Simulation summary

- Be6CdHgS8 (space group F-43m): MVS hole mass (harmonic mean over directions) 0.578 m_e
- MgLa2InN (space group P4/mmm), Pb substituting for Mg, 1 in 6: DFT-HSE06 substitution energy 0.48 eV
- tetragonal SrZnBiSb (100) surface (space group I4/mmm), thickness t = 9.0 Å: HISS+SOC work function 3.88 eV
- Sr3Ga3Si2SbO14 (space group P321): DFT-PBEsol formation energy -2.54 eV/atom